Calculated properties

At the r2SCAN+rVV10 level, a-Si31.1Ba2.2B1.9Y1.9O49.1N13.9 (remark: a learned potential made the glass) shows a harmonic heat capacity (500 K) of 0.838 J/(g K) and a harmonic heat capacity (600 K) of 0.894 J/(g K).
According to r2SCAN meta-GGA, tantalum-niobium-aluminum metallic glass (59 at.% Ta, 23 at.% Nb and 18 at.% Al) (remark: a learned potential made the glass; some cells are partly ordered) has a harmonic heat capacity (500 K) of 0.183 J/(g K) and a harmonic heat capacity (600 K) of 0.185 J/(g K).
At the r2SCAN+rVV10 level, amorphous Ti88Y12 oxide (remark: a learned potential made the glass) shows a harmonic heat capacity (500 K) of 0.771 J/(g K) and a harmonic heat capacity (600 K) of 0.800 J/(g K).
At the r2SCAN+rVV10 level, amorphous arsenic-tellurium-selenium (29 at.% As, 33 at.% Te and 38 at.% Se) (remark: a learned potential made the glass) shows a harmonic heat capacity (500 K) of 0.262 J/(g K) and a harmonic heat capacity (600 K) of 0.263 J/(g K).
At the r2SCAN+rVV10 level, amorphous arsenic-selenium-sulfur (5 at.% As, 68 at.% Se and 27 at.% S) (remark: a learned potential made the glass) shows a harmonic heat capacity (500 K) of 0.367 J/(g K) and a harmonic heat capacity (600 K) of 0.370 J/(g K).
At the r2SCAN+rVV10 level, a-Zn-Ga-O (cation ratio Zn:Ga = 66:34) (remark: a learned potential made the glass) shows a harmonic heat capacity (100 K) of 0.231 J/(g K), a harmonic heat capacity (150 K) of 0.327 J/(g K), a harmonic heat capacity (200 K) of 0.401 J/(g K), a harmonic heat capacity (250 K) of 0.455 J/(g K), a harmonic heat capacity (300 K) of 0.494 J/(g K) and a harmonic heat capacity (400 K) of 0.544 J/(g K).
According to r2SCAN+rVV10, amorphous germanium-antimony-sulfur (29 at.% Ge, 18 at.% Sb and 53 at.% S) (remark: a learned potential made the glass) has a harmonic heat capacity (500 K) of 0.402 J/(g K) and a harmonic heat capacity (600 K) of 0.406 J/(g K).
According to r2SCAN+rVV10, amorphous germanium-silicon-tellurium (26 at.% Ge, 34 at.% Si and 40 at.% Te) (remark: a learned potential made the glass) has a harmonic heat capacity (100 K) of 0.192 J/(g K), a harmonic heat capacity (150 K) of 0.236 J/(g K), a harmonic heat capacity (200 K) of 0.262 J/(g K), a harmonic heat capacity (250 K) of 0.277 J/(g K), a harmonic heat capacity (300 K) of 0.287 J/(g K) and a harmonic heat capacity (400 K) of 0.298 J/(g K).
According to r2SCAN meta-GGA, iron-cobalt-boron-phosphorus metallic glass (39 at.% Fe, 25 at.% Co, 16 at.% B and 20 at.% P) (remark: a learned potential made the glass) has a harmonic heat capacity (100 K) of 0.234 J/(g K), a harmonic heat capacity (150 K) of 0.339 J/(g K), a harmonic heat capacity (200 K) of 0.406 J/(g K), a harmonic heat capacity (250 K) of 0.449 J/(g K), a harmonic heat capacity (300 K) of 0.478 J/(g K) and a harmonic heat capacity (400 K) of 0.511 J/(g K).
According to r2SCAN+rVV10, a-Y-Hf-Al-O (cation ratio Y:Hf:Al = 39:31:30) (remark: a learned potential made the glass) has a harmonic heat capacity (100 K) of 0.156 J/(g K), a harmonic heat capacity (150 K) of 0.240 J/(g K), a harmonic heat capacity (200 K) of 0.307 J/(g K), a harmonic heat capacity (250 K) of 0.358 J/(g K), a harmonic heat capacity (300 K) of 0.395 J/(g K) and a harmonic heat capacity (400 K) of 0.443 J/(g K).
At the r2SCAN+rVV10 level, amorphous Si37Ta34Hf29 oxide (remark: a learned potential made the glass) shows a harmonic heat capacity (500 K) of 0.423 J/(g K) and a harmonic heat capacity (600 K) of 0.442 J/(g K).
At the r2SCAN+rVV10 level, a-Si-B-O (cation ratio Si:B = 59:41) (remark: a learned potential made the glass; the cells have voids) shows a harmonic heat capacity (500 K) of 1.05 J/(g K) and a harmonic heat capacity (600 K) of 1.13 J/(g K).
According to r2SCAN meta-GGA, molybdenum-copper-zirconium metallic glass (58 at.% Mo, 23 at.% Cu and 19 at.% Zr) (remark: a learned potential made the glass) has a harmonic heat capacity (100 K) of 0.187 J/(g K), a harmonic heat capacity (150 K) of 0.232 J/(g K), a harmonic heat capacity (200 K) of 0.253 J/(g K), a harmonic heat capacity (250 K) of 0.264 J/(g K), a harmonic heat capacity (300 K) of 0.270 J/(g K) and a harmonic heat capacity (400 K) of 0.276 J/(g K).
According to r2SCAN+rVV10, amorphous arsenic-sulfur (42 at.% As and 58 at.% S) (remark: a learned potential made the glass) has a harmonic heat capacity (100 K) of 0.280 J/(g K), a harmonic heat capacity (150 K) of 0.359 J/(g K), a harmonic heat capacity (200 K) of 0.406 J/(g K), a harmonic heat capacity (250 K) of 0.434 J/(g K), a harmonic heat capacity (300 K) of 0.452 J/(g K) and a harmonic heat capacity (400 K) of 0.471 J/(g K).
At the r2SCAN+rVV10 level, a-Si29.5Ca13.2O27.5N29.8 (remark: a learned potential made the glass) shows a harmonic heat capacity (500 K) of 0.912 J/(g K) and a harmonic heat capacity (600 K) of 0.966 J/(g K).
According to r2SCAN+rVV10, amorphous arsenic-tellurium (46 at.% As and 54 at.% Te) (remark: a learned potential made the glass) has a harmonic heat capacity (100 K) of 0.187 J/(g K), a harmonic heat capacity (150 K) of 0.213 J/(g K), a harmonic heat capacity (200 K) of 0.224 J/(g K), a harmonic heat capacity (250 K) of 0.230 J/(g K), a harmonic heat capacity (300 K) of 0.233 J/(g K) and a harmonic heat capacity (400 K) of 0.237 J/(g K).